Computed values

Crystal  System  Theory  Remark  Zn 1s XPS binding energy shift (initial-state approximation) referenced to the mean of all Zn sites in the defect-free film [eV]  ΔEB(Zn 1s, initial state) with respect to the same site in the defect-free cell [eV]
amorphous In-Zn oxide (In:Zn = 1:2)  Zn atom (bonded to 4 O; to 5 O without the defect; 2.35 Å from the defect) at an O vacancy holding two H (charge +2; as one H on metal and a hydroxyl; the missing O was bonded to 2 In and 2 Zn; nearest metals Zn at 1.9 Å, In at 2.4 Å, Zn at 2.7 Å, In at 2.7 Å and Zn at 3.1 Å)  r2SCAN  not checked against measurements; a learned potential made the glass; without the cell's charged background, about 0.2 eV higher per unit of positive charge; with the core hole its sign may differ  0.28  0.53
non-crystalline In–Ga–Zn oxide with [In]:[Ga]:[Zn] = 5:1:3  Zn atom (bonded to 5 O; 3.35 Å from the defect) at interstitial H (charge -1; as H on metal; nearest metals Zn at 1.7 Å, In at 1.9 Å, Zn at 2.5 Å, Ga at 2.9 Å and In at 3.2 Å)  r2SCAN  not checked against measurements; a learned potential made the glass; usually not the lowest form at this charge; without the cell's charged background, about 0.2 eV higher per unit of positive charge; with the core hole its sign may differ  -0.12  -0.08
amorphous Ga-Zn oxide (Ga:Zn = 1:5)  Zn atom (bonded to 4 O; 3.93 Å from the defect) (the higher in shift of 2 such) at an O vacancy holding one H (charge +1; as H on metal; the missing O was bonded to 1 Ga and 3 Zn; nearest metals Zn at 1.7 Å, Zn at 2.1 Å, Zn at 2.2 Å, Ga at 3.0 Å and Zn at 3.4 Å)  r2SCAN  not checked against measurements; a learned potential made the glass; without the cell's charged background, about 0.2 eV higher per unit of positive charge; with the core hole its sign may differ  -0.11  -0.08
amorphous oxide of Ga and Zn in the atomic ratio 1:1  Zn atom (bonded to 4 O and 1 H; to 4 O without the defect; 2.21 Å from the defect) at an O vacancy holding one H (charge +1; as H on metal; the missing O was bonded to 2 Ga and 1 Zn; nearest metals Ga at 1.8 Å, Ga at 1.9 Å, Zn at 2.6 Å, Zn at 2.9 Å and Ga at 3.3 Å)  r2SCAN  not checked against measurements; a learned potential made the glass; without the cell's charged background, about 0.2 eV higher per unit of positive charge; with the core hole its sign may differ  0.48  0.06
a-InGaZnO₄ (cooling rate 3 K/ps)  Zn atom (neighbours O at 2.02, 2.04, 2.14 and 2.38 Å; H at 1.65 Å; nearest metal Ga at 2.82 Å; 1.65 Å from the defect) at an O vacancy with one H 2.3 Å away (charge -1; as H on metal; the missing O was bonded to 2 In and 1 Ga; the metals nearest to the vacant site are Ga at 1.4 Å, In at 1.8 Å, In at 2.2 Å, Ga at 3.3 Å and Zn at 3.5 Å)  r2SCAN  not checked against measurements; a learned potential made the glass; metals trap two of the electrons, and in HSE06 such forms are almost never as stable as charge +1; without the cell's charged background, about 0.2 eV higher per unit of positive charge; with the core hole its sign may differ  0.25  -0.13
non-crystalline In–Ga–Zn oxide with [In]:[Ga]:[Zn] = 1:1:2  Zn atom (bonded to 3 O; to 4 O without the defect; 2.57 Å from the defect) at an O vacancy with one H 4.3 Å away (charge -1; as H on metal; the missing O was bonded to 2 In and 2 Zn; the metals nearest to the vacant site are In at 1.7 Å, Zn at 1.9 Å, Zn at 2.0 Å, Zn at 2.6 Å and Zn at 3.3 Å)  r2SCAN  not checked against measurements; a learned potential made the glass; it may ionize in a larger cell; metals trap two of the electrons, and in HSE06 such forms are almost never as stable as charge +1; includes a lasting rearrangement of the glass; without the cell's charged background, about 0.2 eV higher per unit of positive charge; with the core hole its sign may differ  0.67  1.00
non-crystalline In–Ga–Zn oxide with [In]:[Ga]:[Zn] = 1:3:6  Zn atom (bonded to 4 O; 3.81 Å from the defect) at an O vacancy (charge +2; the missing O was bonded to 1 Ga and 3 Zn; nearest metals Zn at 2.3 Å, Zn at 2.5 Å, Zn at 2.6 Å, Ga at 2.8 Å and Zn at 3.2 Å)  r2SCAN  not checked against measurements; a learned potential made the glass; includes a lasting rearrangement of the glass; without the cell's charged background, about 0.2 eV higher per unit of positive charge; with the core hole its sign may differ  -0.04  0.20
amorphous In-Ga-Zn oxide (In:Ga:Zn = 2:1:3)  Zn atom (bonded to 3 O; 3.43 Å from the defect) at an O vacancy holding one H (charge +1; as H on metal; the missing O was bonded to 1 Ga and 2 Zn; nearest metals Ga at 1.8 Å, Zn at 1.9 Å, Zn at 2.1 Å, Zn at 2.9 Å and Ga at 3.3 Å)  r2SCAN  not checked against measurements; a learned potential made the glass; without the cell's charged background, about 0.2 eV higher per unit of positive charge; with the core hole its sign may differ  0.57  0.05
non-crystalline In–Ga–Zn oxide with [In]:[Ga]:[Zn] = 5:1:6  Zn atom (bonded to 4 O; 3.24 Å from the defect) at an O vacancy (charge +2; the missing O was bonded to 2 In and 2 Zn; nearest metals Zn at 2.1 Å, In at 2.2 Å, In at 2.3 Å, Zn at 2.4 Å and Zn at 3.2 Å)  r2SCAN  not checked against measurements; a learned potential made the glass; without the cell's charged background, about 0.2 eV higher per unit of positive charge; with the core hole its sign may differ  0.02  -0.23
amorphous In-Zn oxide (In:Zn = 2:1)  Zn atom (bonded to 5 O; 3.20 Å from the defect) at interstitial H (charge -1; as a hydroxyl; nearest metals In at 2.5 Å, Zn at 2.5 Å, In at 2.6 Å, In at 2.7 Å and In at 3.0 Å)  r2SCAN  not checked against measurements; a learned potential made the glass; it may ionize in a larger cell; metals trap two of the electrons, and in HSE06 such forms are almost never as stable as charge +1; without the cell's charged background, about 0.2 eV higher per unit of positive charge; with the core hole its sign may differ  -0.56  0.19
amorphous oxide of Ga and Zn in the atomic ratio 1:2  Zn atom (neighbours O at 1.92, 1.96 and 2.00 Å; H at 1.65 Å; nearest metal Zn at 2.62 Å; 1.65 Å from the defect) at an O vacancy holding one H (charge +1; as H on metal; the missing O was bonded to 1 Ga and 3 Zn; nearest metals Zn at 1.8 Å, Zn at 1.9 Å, Zn at 2.8 Å, Ga at 3.0 Å and Zn at 3.2 Å)  r2SCAN  not checked against measurements; a learned potential made the glass; includes a lasting rearrangement of the glass; without the cell's charged background, about 0.2 eV higher per unit of positive charge; with the core hole its sign may differ  0.74  0.50
amorphous oxide of In and Zn in the atomic ratio 1:3  Zn atom (bonded to 4 O; 3.55 Å from the defect) at an O vacancy holding two H (charge +2; as one H on metal and a hydroxyl; the missing O was bonded to 3 In and 1 Zn; nearest metals Zn at 1.7 Å, In at 2.0 Å, In at 2.6 Å, In at 3.0 Å and In at 3.6 Å)  r2SCAN  not checked against measurements; a learned potential made the glass; without the cell's charged background, about 0.2 eV higher per unit of positive charge; with the core hole its sign may differ  -0.17  -0.03
non-crystalline In–Ga–Zn oxide with [In]:[Ga]:[Zn] = 1:1:4  Zn atom (bonded to 4 O; 2.78 Å from the defect) at interstitial H (charge -1; as a hydroxyl; nearest metals Zn at 2.5 Å, Zn at 2.7 Å, Zn at 2.8 Å, Zn at 2.8 Å and Ga at 3.0 Å)  r2SCAN  not checked against measurements; a learned potential made the glass; metals trap two of the electrons, and in HSE06 such forms are almost never as stable as charge +1; without the cell's charged background, about 0.2 eV higher per unit of positive charge; with the core hole its sign may differ  -0.09  0.10
amorphous oxide of In and Zn in the atomic ratio 1:5  Zn atom (bonded to 4 O; 3.59 Å from the defect) at an O vacancy (charge 0; the missing O was bonded to 2 In and 2 Zn; nearest metals In at 1.7 Å, Zn at 1.9 Å, Zn at 2.1 Å, In at 2.9 Å and Zn at 3.2 Å)  r2SCAN  not checked against measurements; a learned potential made the glass; it may ionize in a larger cell; with the core hole its sign may differ  0.19  0.01
non-crystalline In–Ga–Zn oxide with [In]:[Ga]:[Zn] = 1:4:1  Zn atom (bonded to 4 O; 3.84 Å from the defect) at an O vacancy with one H 2.0 Å away (charge -1; as H on metal; the missing O was bonded to 1 In and 2 Ga; the metals nearest to the vacant site are Ga at 1.5 Å, In at 1.6 Å, Ga at 2.3 Å, Ga at 3.3 Å and Zn at 3.6 Å)  r2SCAN  not checked against measurements; a learned potential made the glass; metals trap two of the electrons, and in HSE06 such forms are almost never as stable as charge +1; without the cell's charged background, about 0.2 eV higher per unit of positive charge; with the core hole its sign may differ  0.08  -0.07
amorphous oxide of In and Zn in the atomic ratio 1:1  Zn atom (neighbours O at 1.85, 1.86, 2.13 and 2.15 Å; nearest metal Zn at 2.77 Å; 2.11 Å from the defect) at an O vacancy (charge +2; the missing O was bonded to 1 In and 2 Zn; nearest metals Zn at 2.0 Å, Zn at 2.1 Å, In at 2.2 Å, Zn at 3.4 Å and Zn at 3.6 Å)  r2SCAN  not checked against measurements; a learned potential made the glass; without the cell's charged background, about 0.2 eV higher per unit of positive charge; with the core hole its sign may differ  0.51  0.81
non-crystalline In–Ga–Zn oxide with [In]:[Ga]:[Zn] = 3:1:1  Zn atom (bonded to 4 O; 3.15 Å from the defect) at an O vacancy (charge +2; the missing O was bonded to 2 In, 1 Ga and 1 Zn; nearest metals Zn at 2.3 Å, In at 2.5 Å, In at 2.7 Å, Ga at 2.9 Å and In at 3.1 Å)  r2SCAN  not checked against measurements; a learned potential made the glass; without the cell's charged background, about 0.2 eV higher per unit of positive charge; with the core hole its sign may differ  -0.32  0.18
non-crystalline In–Ga–Zn oxide with [In]:[Ga]:[Zn] = 1:3:2  Zn atom (bonded to 4 O and 1 H; to 5 O without the defect; 2.11 Å from the defect) at an O vacancy with one H 2.5 Å away (charge -1; as H on metal; the missing O was bonded to 2 In, 1 Ga and 1 Zn; the metals nearest to the vacant site are In at 1.8 Å, In at 1.9 Å, Ga at 2.3 Å, Zn at 2.5 Å and Zn at 3.7 Å)  r2SCAN  not checked against measurements; a learned potential made the glass; metals trap two of the electrons, and in HSE06 such forms are almost never as stable as charge +1; without the cell's charged background, about 0.2 eV higher per unit of positive charge; with the core hole its sign may differ  0.14  0.20
non-crystalline In–Ga–Zn oxide with [In]:[Ga]:[Zn] = 3:2:1  Zn atom (bonded to 4 O; 3.04 Å from the defect) at interstitial H (charge -1; as a hydroxyl; nearest metals Ga at 2.5 Å, In at 2.6 Å, Zn at 2.6 Å, Zn at 3.0 Å and In at 3.1 Å)  r2SCAN  not checked against measurements; a learned potential made the glass; it may ionize in a larger cell; metals trap two of the electrons, and in HSE06 such forms are almost never as stable as charge +1; includes a lasting rearrangement of the glass; without the cell's charged background, about 0.2 eV higher per unit of positive charge; with the core hole its sign may differ  0.21  0.01
non-crystalline In–Ga–Zn oxide with [In]:[Ga]:[Zn] = 3:1:2  Zn atom (bonded to 5 O; to 4 O without the defect; 2.51 Å from the defect) at interstitial H (charge -1; as a hydroxyl; nearest metals Zn at 2.4 Å, Zn at 2.5 Å, Ga at 2.9 Å, Ga at 3.2 Å and In at 3.3 Å)  r2SCAN  not checked against measurements; a learned potential made the glass; it may ionize in a larger cell; metals trap two of the electrons, and in HSE06 such forms are almost never as stable as charge +1; includes a lasting rearrangement of the glass; without the cell's charged background, about 0.2 eV higher per unit of positive charge; with the core hole its sign may differ  -0.41  -0.56
non-crystalline In–Ga–Zn oxide with [In]:[Ga]:[Zn] = 4:2:3  Zn atom (bonded to 4 O; to 5 O without the defect; 2.27 Å from the defect) at an O vacancy holding one H (charge -1; as H on metal; the missing O was bonded to 2 In and 2 Zn; nearest metals In at 1.7 Å, In at 2.1 Å, Zn at 2.3 Å, Zn at 2.3 Å and In at 3.2 Å)  r2SCAN  not checked against measurements; a learned potential made the glass; metals trap two of the electrons, and in HSE06 such forms are almost never as stable as charge +1; without the cell's charged background, about 0.2 eV higher per unit of positive charge; with the core hole its sign may differ  0.29  0.51
non-crystalline In–Ga–Zn oxide with [In]:[Ga]:[Zn] = 4:1:1  Zn atom (neighbours O at 1.95, 1.96, 1.97 and 2.00 Å; nearest metal In at 3.02 Å; 2.5 Å from the defect) at interstitial H (charge +1; as a hydroxyl; nearest metals Zn at 2.5 Å, In at 2.6 Å, In at 2.6 Å, In at 3.3 Å and Zn at 3.4 Å)  r2SCAN  not checked against measurements; a learned potential made the glass; without the cell's charged background, about 0.2 eV higher per unit of positive charge; with the core hole its sign may differ  -0.18  0.12
non-crystalline In–Ga–Zn oxide with [In]:[Ga]:[Zn] = 1:2:1  Zn atom (bonded to 4 O; 3.72 Å from the defect) at interstitial H (charge +1; as a hydroxyl; nearest metals In at 2.6 Å, Zn at 2.7 Å, In at 2.8 Å, Zn at 2.9 Å and In at 3.0 Å)  r2SCAN  not checked against measurements; a learned potential made the glass; without the cell's charged background, about 0.2 eV higher per unit of positive charge; with the core hole its sign may differ  0.25  0.03
amorphous oxide of Ga and Zn in the atomic ratio 2:1  Zn atom (bonded to 4 O; 3.64 Å from the defect) at an O vacancy holding one H (charge -1; as H on metal; the missing O was bonded to 3 Ga; nearest metals Ga at 1.6 Å, Ga at 1.7 Å, Ga at 2.2 Å, Zn at 3.3 Å and Ga at 3.5 Å)  r2SCAN  not checked against measurements; a learned potential made the glass; metals trap two of the electrons; without the cell's charged background, about 0.2 eV higher per unit of positive charge; with the core hole its sign may differ  -0.25  -0.04